Computed values

When solid Fe(C16H22Si2) (C16H22Si2 has SMILES C=C([Si](C)(C)[c-]1cccc1)[Si](C)(C)[c-]1cccc1) (molecular crystal, space group P21/c, Z = 4 in the primitive cell) is calculated with PBE0-D4//rev-vdW-DF2 (remark: the same calculation in rev-vdW-DF2 missed its lab check on differences between like compounds), the vibrationless sublimation energy Δ_subE at 0 K is 101.8 kJ/mol, the molar enthalpy of sublimation at T = 298 K, taken as the electronic sublimation energy minus 2RT is 96.8 kJ/mol and the dispersion component (D4) of the static energy of sublimation is 118.9 kJ/mol. When solid Al2Ni(acac)4(OiPr)4 (molecular crystal, space group Ccce, 2 formula units per primitive cell) is calculated with r2SCAN+rVV10//rev-vdW-DF2 (remark: the same calculation in rev-vdW-DF2 missed its lab check on differences between like compounds), the vibrationless sublimation energy Δ_subE at 0 K is 192.8 kJ/mol and the sublimation enthalpy ΔH_sub at 298 K is 190.6 kJ/mol. When solid Cd(tmeda)(C8H4F3O2S)2 (C8H4F3O2S has SMILES O=C(C=C([O-])C(F)(F)F)c1cccs1) (molecular crystal, space group P21/c, 4 formula units per primitive cell) is calculated with PBE0-D4//rev-vdW-DF2 (remark: the same calculation in rev-vdW-DF2 missed its lab check on differences between like compounds), the vibrationless sublimation energy Δ_subE at 0 K is 171.1 kJ/mol, the molar enthalpy of sublimation at T = 298 K, taken as the electronic sublimation energy minus 2RT is 166.1 kJ/mol and the dispersion component (D4) of the static energy of sublimation is 177.1 kJ/mol. We ran PBE0-D4//rev-vdW-DF2 on bulk solid Fe(C₇H₄F₆P)₂ (molecular crystal, space group C2/c, Z = 2 in the primitive cell) (remark: the same calculation in rev-vdW-DF2 missed its lab check on differences between like compounds) and found that its vibrationless sublimation energy Δ_subE at 0 K is 99.1 kJ/mol, its sublimation enthalpy ΔH_sub at 298 K is 94.3 kJ/mol and its dispersion component (D4) of the static energy of sublimation is 109.7 kJ/mol. When solid Mo(iPr-amd)(C3H7N)Cl3 (C3H7N has SMILES CC(C)[N-2]) (molecular lattice, sp. gr. P21/c, primitive-cell Z = 8, hypothetical packing borrowed from the W congener, ordered version of a disordered structure) is calculated with r2SCAN-D4//rev-vdW-DF2 (remark: the same calculation in rev-vdW-DF2 missed its lab check on differences between like compounds), the vibrationless sublimation energy Δ_subE at 0 K is 119.6 kJ/mol, the molar enthalpy of sublimation at T = 298 K, taken as the electronic sublimation energy minus 2RT is 114.6 kJ/mol and the dispersion component (D4) of the static energy of sublimation is 66.0 kJ/mol. When the sublimation ZnBr2(s) → ZnBr2(g) (framework structure, space group I41/acd, 16 formula units per primitive cell) is calculated with r2SCAN+rVV10//rev-vdW-DF2 (remark: the same calculation in rev-vdW-DF2 missed its lab check on differences between like compounds), the vibrationless sublimation energy Δ_subE at 0 K is 148.4 kJ/mol and the sublimation enthalpy ΔH_sub at 298 K is 144.8 kJ/mol. We ran rev-vdW-DF2 on solid Pd(C11H5F6N2)(hfac) (C11H5F6N2 has SMILES FC(F)(F)c1cc(C(F)(F)F)c(-c2ccccn2)[n-]1) (molecular crystal, space group P1̄, Z = 8 in the primitive cell) (remark: this method missed its lab check on differences between like compounds; this functional's sublimation energies depend on the pseudopotentials) and found that its vibrationless sublimation energy Δ_subE at 0 K is 139.6 kJ/mol, its molar enthalpy of sublimation at T = 298 K, taken as the electronic sublimation energy minus 2RT is 134.7 kJ/mol, its energy cost of breaking up the lattice into free molecules without geometry relaxation is 145.2 kJ/mol and its energy change upon gas-phase geometry optimization of a molecule extracted from the crystal is -5.5 kJ/mol. When solid Li4Na4(OtBu)8 (molecular solid, space group P21, 4 formula units in the primitive cell) is calculated with r2SCAN-D4//rev-vdW-DF2 (remark: the same calculation in rev-vdW-DF2 missed its lab check on differences between like compounds), the vibrationless sublimation energy Δ_subE at 0 K is 132.5 kJ/mol, the molar enthalpy of sublimation at T = 298 K, taken as the electronic sublimation energy minus 2RT is 127.5 kJ/mol and the dispersion component (D4) of the static energy of sublimation is 102.1 kJ/mol. When solid Cr(C10H10)(CO)3 (C10H10 has SMILES CC1=Cc2ccccc2C1) (molecular solid, space group P212121, 4 formula units in the primitive cell) is calculated with rev-vdW-DF2 (remark: this method missed its lab check on differences between like compounds; this functional's sublimation energies depend on the pseudopotentials), the vibrationless sublimation energy Δ_subE at 0 K is 119.1 kJ/mol, the sublimation enthalpy ΔH_sub at 298 K is 113.5 kJ/mol, the energy cost of breaking up the lattice into free molecules without geometry relaxation is 124.1 kJ/mol and the energy change upon gas-phase geometry optimization of a molecule extracted from the crystal is -5.0 kJ/mol. When solid Y(ptac)3(bipy) (molecular crystal, space group P1̄, Z = 2 in the primitive cell, hypothetical structure based on the Er analogue) is calculated with rev-vdW-DF2 (remark: this method missed its lab check on differences between like compounds; this functional's sublimation energies depend on the pseudopotentials), the vibrationless sublimation energy Δ_subE at 0 K is 208.7 kJ/mol, the molar enthalpy of sublimation at T = 298 K, taken as the electronic sublimation energy minus 2RT is 203.8 kJ/mol, the energy cost of breaking up the lattice into free molecules without geometry relaxation is 225.7 kJ/mol and the energy change upon gas-phase geometry optimization of a molecule extracted from the crystal is -16.9 kJ/mol. When solid Lu(C10H10F7O2)3(bipy) (C10H10F7O2 has SMILES CC(C)(C)C(=O)C=C([O-])C(F)(F)C(F)(F)C(F)(F)F) (molecular crystal, space group P21/c, 4 formula units per primitive cell, hypothetical packing copied from the Dy analogue) is calculated with rev-vdW-DF2 (remark: this method missed its lab check on differences between like compounds; this functional's sublimation energies depend on the pseudopotentials), the vibrationless sublimation energy Δ_subE at 0 K is 195.8 kJ/mol, the molar enthalpy of sublimation at T = 298 K, taken as the electronic sublimation energy minus 2RT is 190.8 kJ/mol, the energy cost of breaking up the lattice into free molecules without geometry relaxation is 213.0 kJ/mol and the energy change upon gas-phase geometry optimization of a molecule extracted from the crystal is -17.2 kJ/mol. When solid Pd(C11H11N2)(hfac) (C11H11N2 has SMILES Cc1cc(C)c(-c2ccccn2)[n-]1) (molecular crystal, space group P21/c, 4 formula units per primitive cell, an ordered model of a disordered crystal) is calculated with rev-vdW-DF2 (remark: this method missed its lab check on differences between like compounds; this functional's sublimation energies depend on the pseudopotentials), the vibrationless sublimation energy Δ_subE at 0 K is 143.6 kJ/mol, the molar enthalpy of sublimation at T = 298 K, taken as the electronic sublimation energy minus 2RT is 138.7 kJ/mol, the energy cost of breaking up the lattice into free molecules without geometry relaxation is 147.1 kJ/mol and the energy change upon gas-phase geometry optimization of a molecule extracted from the crystal is -3.5 kJ/mol. When solid Li2Pb2(OtBu)6 (molecular crystal, space group P21/c, Z = 2 in the primitive cell) is calculated with r2SCAN-D4//rev-vdW-DF2 (remark: the same calculation in rev-vdW-DF2 missed its lab check on differences between like compounds), the vibrationless sublimation energy Δ_subE at 0 K is 125.6 kJ/mol, the molar enthalpy of sublimation at T = 298 K, taken as the electronic sublimation energy minus 2RT is 120.7 kJ/mol and the dispersion component (D4) of the static energy of sublimation is 92.8 kJ/mol. When solid C20H44Cl2N4Si2 (SMILES CC(C)(C)N1CCN(C(C)(C)C)[Si]1(Cl)[Si]1(Cl)N(C(C)(C)C)CCN1C(C)(C)C) (molecular crystal, space group P21/c, Z = 4 in the primitive cell) is calculated with rev-vdW-DF2 (remark: this method missed its lab check on differences between like compounds; this functional's sublimation energies depend on the pseudopotentials), the vibrationless sublimation energy Δ_subE at 0 K is 145.0 kJ/mol, the molar enthalpy of sublimation at T = 298 K, taken as the electronic sublimation energy minus 2RT is 140.0 kJ/mol, the energy cost of breaking up the lattice into free molecules without geometry relaxation is 148.6 kJ/mol and the energy change upon gas-phase geometry optimization of a molecule extracted from the crystal is -3.6 kJ/mol. We ran r2SCAN-D4//rev-vdW-DF2 on solid In(C13H25N2)(Me)2 (C13H25N2 has SMILES CC(=CC(C)=NC(C)(C)C)[N-]C(C)(C)C) (molecular crystal, space group Fdd2, 2 formula units per primitive cell, hypothetical packing copied from the Al analogue) (remark: the same calculation in rev-vdW-DF2 missed its lab check on differences between like compounds; the real compound may be bridged, and far less volatile) and found that its vibrationless sublimation energy Δ_subE at 0 K is 102.6 kJ/mol, its molar enthalpy of sublimation at T = 298 K, taken as the electronic sublimation energy minus 2RT is 97.6 kJ/mol and its dispersion component (D4) of the static energy of sublimation is 67.8 kJ/mol. When the sublimation 1/2 Hf2(C8H14NO2)2(OiPr)6(s) → HfC17H35NO5(g) (C8H14NO2 has SMILES COCCN=C(C)C=C(C)[O-]) (molecular lattice, sp. gr. P1̄, primitive-cell Z = 1, hypothetical packing borrowed from the Zr congener) is calculated with rev-vdW-DF2 (remark: this method missed its lab check on differences between like compounds; this functional's sublimation energies depend on the pseudopotentials), the vibrationless sublimation energy Δ_subE at 0 K is 173.1 kJ/mol and the sublimation enthalpy ΔH_sub at 298 K is 167.5 kJ/mol.